Calculated properties

formula; symmetry; method; remark; formation energy from the elements [eV atom⁻¹]
GaB4P4Sb; Imm2; optB88-vdW; doubtful: it includes the strain energy of another functional's geometry; -0.11
CrSnO2; P63/mmc; LDA; doubtful: it includes the strain energy of another functional's geometry; -1.67
Cd4HgZnTe6; P3m1; MACE-MPA-0 (machine-learned potential); -; -0.43
pyrite PdSe2; -; SevenNet-l3i5 (machine-learned potential); -; -0.25
Ag2CdSe2SiTe2; Fmm2; OFR2; doubtful: it includes the strain energy of another functional's geometry; -0.25
PdSiTi; F-43m; LDA; -; -0.73
MoSe8Ta2W; P3m1; LDA; doubtful: it includes the strain energy of another functional's geometry; -0.72
BaCoP2Pt; I-4m2; PBEsol; -; -0.82